formula  symmetry  case  method  remark  ionization potential [eV]
Zn₂PI  -  nanosheet  GGA-PBE  doubtful  4.47
LiO₄I  I4₁/a  nanosheet, 5 ML  PBEsol+D3  -  8.00
WSSe  R3m  nanosheet, 2 ML  LDA  doubtful  5.87
Al₂GaInP₄(11-20) surface  R3m  t_film = 9.8 Å  HSE06+D3(BJ)  -  5.96
scheelite-type sodium perrhenate(001) surface  -  t_film = 8.7 Å  HSE06@PBE  -  9.25
monoclinic sodium hydroxide(010) surface  -  t_film = 11.8 Å  GGA-PBEsol  -  3.97
LiZnP  -  (110) film, about 14 Å thick, with Cu for the outermost Li  r²SCAN  -  4.84
MgH4ZnO4  P2/m  sheet, 1 layer  r2SCAN+D3(BJ)  -  4.13
Ge3H  -  sheet  r2SCAN+D3(BJ)  -  4.63
SnOS(001) surface  P2₁3  t_film = 5.7 Å  HSE06@PBE  -  6.77
rhombohedral germanium telluride(11-20) surface  -  t_film = 12.5 Å  GGA-PBEsol  -  4.68
NaAg2SbS4  I-42m  (100) surface, 9.1 Å film  PBE+D3(BJ)  -  5.27
GaP (gallium phosphide)  -  (110) slab, about 12 Å thick, with antimony in place of the outermost phosphorus  PW91  -  4.00
Na₅Cl₃Br₂(100) surface  C2/m  t_film = 4.5 Å  HSE06@PBE  -  7.42
AlGaInP₃(010) surface  Cm  t_film = 7.9 Å  GGA-PBEsol  -  5.47
Pt₄SeS₇  -  nanosheet  WC  doubtful  6.31